DFT-r2SCAN gives LaTiAs [P4/nmm] an absorption of a small sphere in water (400 to 700 nm) of 18 μm²/μm³ and an absorption of a small sphere in water (700 to 1350 nm) of 6.3 μm²/μm³.
r2SCAN + SOC gives monoclinic thallium magnesium fluoride (Tl2MgF8) [C2/m] a valence spin splitting of 0.00 meV, a valence spin splitting coefficient α of 0.00 eV Å, a conduction spin splitting of 0.00 meV and a conduction spin splitting coefficient α of 0.00 eV Å.